DFT results

Formula & Symmetry & Functional & Formation energy per atom [eV per atom] \\
\hline
La3O4Br & P4/mmm & r2SCAN+D3(BJ)-ATM & -3.6 \\